{"formula": "W5Ru3", "sg": "Pm", "case": "on the lattice of W5Mo3", "xc": "r²SCAN", "calculated band gap [eV]": 0.0}
{"formula": "YInF6", "sg": "Fm-3m", "xc": "M06", "calculated band gap [eV]": 8.0}
{"formula": "Hg1 Mg1 O2", "sg": "Pmmn, #59", "xc": "vdW-DF-C09", "calculated band gap [eV]": 0.0}
{"formula": "Cd1 Hg1 S1 Te1", "sg": "Pmm2, #25", "case": "biaxial ε_∥ = +1.6%, (001) plane", "xc": "LDA", "calculated band gap [eV]": 0.0}
{"formula": "Cl1 H1 S1 Zr1", "sg": "R3m, #160", "case": "-2.4% [11̄00] uniaxial strain", "xc": "HSE06+D3(BJ)", "calculated band gap [eV]": 2.9}
{"formula": "Al2 In1 Se3", "sg": "C2/m, #12", "xc": "r²SCAN+D3(BJ)", "calculated band gap [eV]": 1.8}
{"formula": "nitrosyl fluoride", "sg": "P2₁2₁2₁, #19", "xc": "DD-r²SCANH", "calculated band gap [eV]": 6.7}
{"formula": "Mo3S4SeTe", "sg": "Cm", "case": "at 4 GPa", "xc": "MGGAC", "calculated band gap [eV]": 0.8}